Calculated properties

r2SCAN+rVV10 run on Ag3InGa2Se6 (space group I-4) finished: lattice vibrational free energy at 50 K = 23 meV per atom, lattice vibrational free energy at 100 K = 16 meV per atom, lattice vibrational free energy at 200 K = -11 meV per atom, lattice vibrational free energy at 298 K = -49 meV per atom, lattice vibrational free energy at 600 K = -211 meV per atom, lattice vibrational free energy at 1000 K = -484 meV per atom
r2SCAN meta-GGA run on SrBiCuS3 (space group P21/m) finished: lattice vibrational free energy at 50 K = 27 meV per atom, lattice vibrational free energy at 100 K = 21 meV per atom, lattice vibrational free energy at 200 K = -1 meV per atom, lattice vibrational free energy at 298 K = -35 meV per atom, lattice vibrational free energy at 600 K = -182 meV per atom, lattice vibrational free energy at 1000 K = -437 meV per atom
r2SCAN meta-GGA run on Mg2(SeO3)F2 (space group Pnma) finished: lattice vibrational free energy at 50 K = 68 meV per atom, lattice vibrational free energy at 100 K = 66 meV per atom, lattice vibrational free energy at 200 K = 59 meV per atom, lattice vibrational free energy at 298 K = 43 meV per atom, lattice vibrational free energy at 600 K = -39 meV per atom, lattice vibrational free energy at 1000 K = -204 meV per atom
r2SCAN meta-GGA run on La2Rh3Sn5 (space group Ibam) finished: lattice vibrational free energy at 50 K = 22 meV per atom, lattice vibrational free energy at 100 K = 16 meV per atom, lattice vibrational free energy at 200 K = -9 meV per atom, lattice vibrational free energy at 298 K = -45 meV per atom, lattice vibrational free energy at 600 K = -202 meV per atom, lattice vibrational free energy at 1000 K = -469 meV per atom